DFT results

At the DD-RSH-CAM level, Cd3STe2 (space group Imm2) (-3% biaxial strain in the (001) plane) shows a computed min. direct gap of 1.564 eV.
According to HSE, LaBiO4 (space group C2/c) has a computed min. direct gap of 2.694 eV.